{"formula": "Ni₄SiGe₃", "sg": "Pm", "case": "+3% biaxial strain in the (100) plane, other dimensions held", "xc": "DFT-PBE", "remark": "doubtful", "total energy per atom referenced to zero strain [meV per atom]": 20.34}
{"formula": "η-Hf₃N₂", "case": "-1% uniaxial strain along [0001]", "xc": "DFT-PBE", "calculated bandgap [eV]": 0.00}
{"formula": "Ge₂Sn₃O₁₀", "sg": "Cmmm", "xc": "DFT-r2SCAN", "calculated minimum direct energy gap [eV]": 1.821}
{"formula": "TiTaN₂", "sg": "Cm", "case": "Imm2 order with 62% unlike pairs", "xc": "BLYP", "DOS within ~0.4 eV of E_F [states/eV per atom]": 0.580}